DFT (r2SCAN) run on Y4AsPSe2 (No. 10) finished: relative increase in electrical resistivity with temperature at 300 K = 0.37 % per K, 77 K resistivity = 2.9 μΩ-cm, ρ_wire (8 nm, 300 K, best of three axes) = 40 μΩ-cm, current-weighted MFP at 300 K = 9.5 nm, Drude momentum relaxation time at 300 K = 12 fs, carrier thermal conductivity at 300 K according to the Wiedemann–Franz law = 37 W/mK
DFT (r2SCAN) run on AlV4C3 MAX phase (No. 194) finished: relative increase in electrical resistivity with temperature at 300 K = 0.46 % per K, 77 K resistivity = 2.0 μΩ-cm, ρ_wire (8 nm, 300 K, best of three axes) = 45 μΩ-cm, current-weighted MFP at 300 K = 6.3 nm, Drude momentum relaxation time at 300 K = 21 fs, carrier thermal conductivity at 300 K according to the Wiedemann–Franz law = 20 W/mK
DFT (r2SCAN) run on CsGa7 (R-3m) finished: relative increase in electrical resistivity with temperature at 300 K = 0.35 % per K, 77 K resistivity = 20 μΩ-cm, ρ_wire (8 nm, 300 K, best of three axes) = 110 μΩ-cm, current-weighted MFP at 300 K = 10 nm, Drude momentum relaxation time at 300 K = 7.3 fs, carrier thermal conductivity at 300 K according to the Wiedemann–Franz law = 7.3 W/mK
DFT (r2SCAN) run on HfScB4 (No. 191) finished: relative increase in electrical resistivity with temperature at 300 K = 0.54 % per K, 77 K resistivity = 0.35 μΩ-cm, ρ_wire (8 nm, 300 K, best of three axes) = 19 μΩ-cm, current-weighted MFP at 300 K = 18 nm, Drude momentum relaxation time at 300 K = 22 fs, carrier thermal conductivity at 300 K according to the Wiedemann–Franz law = 98 W/mK
DFT (r2SCAN) run on CuLa (No. 62) finished: relative increase in electrical resistivity with temperature at 300 K = 0.34 % per K, 77 K resistivity = 19 μΩ-cm, ρ_wire (8 nm, 300 K, best of three axes) = 86 μΩ-cm, current-weighted MFP at 300 K = 4.1 nm, Drude momentum relaxation time at 300 K = 9.5 fs, carrier thermal conductivity at 300 K according to the Wiedemann–Franz law = 8.5 W/mK
DFT (r2SCAN) run on Ni3MgSi6 (No. 166) finished: relative increase in electrical resistivity with temperature at 300 K = 0.41 % per K, 77 K resistivity = 0.84 μΩ-cm, ρ_wire (8 nm, 300 K, best of three axes) = 22 μΩ-cm, current-weighted MFP at 300 K = 18 nm, Drude momentum relaxation time at 300 K = 18 fs, carrier thermal conductivity at 300 K according to the Wiedemann–Franz law = 78 W/mK
DFT (r2SCAN) run on omega-phase Zr finished: relative increase in electrical resistivity with temperature at 300 K = 0.35 % per K, 77 K resistivity = 7.0 μΩ-cm, ρ_wire (8 nm, 300 K, best of three axes) = 53 μΩ-cm, current-weighted MFP at 300 K = 3.7 nm, Drude momentum relaxation time at 300 K = 7.5 fs, carrier thermal conductivity at 300 K according to the Wiedemann–Franz law = 18 W/mK
DFT (r2SCAN) run on PbCdYb (No. 189) finished: relative increase in electrical resistivity with temperature at 300 K = 0.34 % per K, 77 K resistivity = 17 μΩ-cm, current-weighted MFP at 300 K = 10 nm, Drude momentum relaxation time at 300 K = 22 fs, carrier thermal conductivity at 300 K according to the Wiedemann–Franz law = 10 W/mK, ħω_p = 1.7 eV